Calculated properties

We ran RPBE//rev-vdW-DF2 on CH2CH2I adsorbed on Ir(111) precovered with 2.5 Me-amd per nm² (1.61 nm² cell, Me-amd: N,N'-dimethylacetamidinate) (remark: the same calculation in rev-vdW-DF2 missed its lab check on clean surfaces; the clean surface's cell may differ in width) and found that its ΔΔE_ads vs. clean surface (positive = weaker binding) is 0.53 eV.

When an H atom (neighbours In at 1.86 Å (which has 5 O), Zn at 2.14 Å (4 O); nearest O at 2.62 and 2.85 Å) at an O vacancy holding one H (charge +1; as H on metal; the missing O was bonded to 2 In and 2 Zn; nearest metals Zn at 2.2 Å, Zn at 2.3 Å, In at 2.3 Å, In at 2.6 Å and In at 3.0 Å) in amorphous In-Zn oxide (In:Zn = 2:1) is calculated with DFT-r2SCAN (remark: such values missed their lab check, which had only other elements; a learned potential made the glass), the ²H quadrupole coupling C_Q (eQV_zz/h) is 0.040 MHz and the asymmetry parameter η of the electric field gradient tensor is 0.06.

We ran DD-PBE0 on HSE06 geometries on Y on Hf's site next to Y on Hf's site in HfO2 [Pca21] (charge -1, spin 1/2, about C1 symmetry, nucleus: Hf with 7 O at 2.05 to 2.21 Å, 2.15 Å from the atom with the most spin) (remark: this charge is never the stable one; the electron may be partly the host's own) and found that its net spin within the atom's Voronoi cell is -0.017 electrons.

When a Ga atom (bonded to 5 O at 1.84 to 2.20 Å) in amorphous Ga-Zn-O with Ga:Zn = 1:1 (defect-free, quenched sample 6) is calculated with LAK on r²SCAN geometries (remark: such values missed their lab check; a learned potential made the glass), the ⁷¹Ga NMR quadrupolar coupling parameter C_Q is 22.5 MHz.

We ran LAK on r²SCAN geometries on an In atom (neighbours O at 2.08, 2.12, 2.14 and 2.20 Å; nearest metal Ga at 3.01 Å; 5.13 Å from the defect) with the most spin in its sphere at an O vacancy holding one H (charge 0; as H on metal; the missing O was bonded to 2 Ga and 2 Zn; nearest metals Zn at 1.7 Å, Zn at 2.0 Å, Ga at 2.2 Å, Ga at 2.4 Å and Zn at 3.4 Å) in InGaZnO4 in the amorphous phase (remark: not checked against measurements; a learned potential made the glass; the isotropic part lacks core polarization; this form is never the stable one in HSE06) and found that its A_iso(¹¹⁵In) is 1299 MHz, its ¹¹⁵In A-tensor principal value (smallest by absolute value) is 1216 MHz, its ¹¹⁵In HFCC (intermediate-magnitude principal component) is 1220 MHz and its largest-magnitude principal value of the ¹¹⁵In hyperfine tensor is 1462 MHz.

When an O atom (neighbours Ga at 1.96 Å (which has 4 O), Ga at 1.98 Å (5 O), Ga at 2.07 Å (6 O), In at 2.28 Å (5 O); 2.75 Å from the defect) at an O vacancy holding one H (charge 0; as H on metal; the missing O was bonded to 3 Ga; nearest metals Ga at 1.8 Å, Ga at 2.1 Å, Ga at 2.1 Å, In at 3.2 Å and Ga at 3.4 Å) in amorphous In-Ga oxide (In:Ga = 1:5) is calculated with LAK on r²SCAN geometries (remark: a learned potential made the glass; it may ionize in a larger cell; this form is never the stable one in HSE06), the site-projected s spin magnetisation (PAW sphere) is 0.006 electrons and the p-electron spin moment of the atom within its PAW sphere is 0.038 electrons.

When the reaction HF(g) → HF(surface, split or whole) on fluorinated anatase TiO2(001) slab (F_term = 4.7 nm⁻²) + 4.7 HF nm⁻² (1.28 nm² cell) is calculated with RPBE//r²SCAN+rVV10 (remark: not checked against measurements; a rebuilt layer, which a real surface needn't reach), the ΔEr averaged over coverage from 0 to this value is -0.60 eV and the mean reaction energy between 3.1 nm⁻² and this coverage is -0.64 eV.

We ran rev-vdW-DF2 on the band of the wag of H bonded to Ru and Si (mixed with the symmetric Ru-Si stretch of SiH bonded to three Ru; the lower in wavenumber of 2 such; one mode per cell) at the reacting site before the step Cl* + SiH3* → SiH3Cl (earlier: SiH3Cl dissociates at its bond to Cl) on bare Ru(0001) (1.0 nm² cell) (remark: such values missed their lab check in r2SCAN+rVV10) and found that its harm. freq. is 356 1/cm.

When the complex formed by a substitutional Ge impurity at the Al site and a substitutional Si impurity at the Al site (Ge_Al–Si_Al) in aluminium nitride (AlN) (charge -1, spin 1/2, about Cs symmetry, nucleus: Al with 4 N at 1.87 to 1.92 Å, 2.86 Å from the atom with the most spin, mean of 2 alike) is calculated with PBEsol on HSE06 geometries (remark: this charge is never the stable one; the isotropic part lacks core polarization), the a_iso(²⁷Al) is 0.15 MHz and the ²⁷Al anisotropic hyperfine constant b (A∥ = a + 2b) is 3.37 MHz.

When layered hexagonal (held flat) AlN with Mg on 25% of the cation sites and Zr on 25% of the cation sites, with the dopants confined to every second basal plane (stress-free, Al24Mg12Zr12N48 cell) is calculated with r²SCAN+rVV10, the effective coordination number of magnesium is 4.7, the d_mean(Mg), bond length is 2.057 Å, the effective coordination number of aluminum is 4.3, the d_mean(Al), bond length is 2.026 Å, the effective coordination number of zirconium is 4.7 and the d_mean(Zr), bond length is 2.075 Å.

When a knocked-on nitrogen atom in disilicon dinitride oxide (Si2N2O) (sinoite structure, axes c < b < a, bonded to 3 Si, 200-atom cell at 0 K, kicked along [0.71 -0.33 1], 32° from pointing at a bonded neighbour, on a line that passes 0.9 Å from the Si atom 1.4 Å ahead, one trajectory after a recoil of 29.7 eV) is calculated with r²SCAN molecular dynamics, the PE at 2.78 fs, referenced to the perfect lattice is 6.62 eV, the PE at 3.93 fs, referenced to the perfect lattice is 11.40 eV, the PE at 5.16 fs, referenced to the perfect lattice is 12.73 eV, the PE at 8.13 fs, referenced to the perfect lattice is 9.32 eV, the PE at 12.14 fs, referenced to the perfect lattice is 12.56 eV and the PE at 17.37 fs, referenced to the perfect lattice is 14.81 eV.

We ran r²SCAN ΔSCF on HSE06 geometries on a Hf atom (bonded to 5 O at 1.98 to 2.34 Å and 1 H at 1.99 Å; bonded to the added H; 1.3 Å into the orthorhombic Hf0.5Zr0.5O2 from the interface) at an O vacancy with added 2 H (charge -2; 0.1 Å into the amorphous SiO2 from the interface) in a stack of orthorhombic Hf0.5Zr0.5O2(100) film on an amorphous SiO2 substrate (remark: atoms' shifts narrowly missed their lab check; one small model of the interface; the alloy is an ordered stand-in; the frozen core made Hf's shifts 21% too large in test molecules) and found that its defect-induced shift in the Hf 4f binding energy of the same atom is -1.20 eV.